CNTaV₃ (Cm, no. 8) / DFT-PBEsol (remark: without LO-TO splitting) / highest zone-center phonon frequency 734 cm⁻¹
Kr (Pm3̄n, no. 223), pressurized to 3 GPa / HSE06+D3 / calculated band gap 8.46 eV [lab value: Kr (solid, Fm-3m) at ambient pressure: band gap = 11.7 eV (from Wannier series limit, n=2 and 3 lines, optical exciton series)]
GeVZr (P4/nmm, no. 129) / DFT-r2SCAN / volume 16.8 Å³ per atom
C₄CrHfSi₂ (P3m1, no. 156) / DFT-HSE06 / volume 11.9 Å³ per atom